First-principles data

Crystal  Case  Method  Remark  Result
alpha-cristobalite SiO2(101) with a surface Cl concentration of 4.9 atoms nm⁻²  (dimethylamino)trimethylsilane adsorbed, 1.63 nm² cell, gas at 10 Pa  transition-state theory on HSE06-D3(BJ)//r2SCAN+rVV10  not checked against measurements  log10 of the fractional coverage of physisorbed or chemisorbed intact molecules in equilibrium with the gas at 250 °C, not counting reactions -8.6
the reaction CH2CHCHCH* → CH2CHCHC* + H* on Ru(10-11)  -  RPBE//rev-vdW-DF2  not checked against measurements  reaction energy with each species adsorbed separately -0.61 eV